First-principles data

Compound  Symmetry  Theory  Remark  top zone-centre optical mode [1/cm]
Sn2ZrS3Se3  P3m1  r2SCAN+D3(BJ)-ATM  without LO-TO splitting  331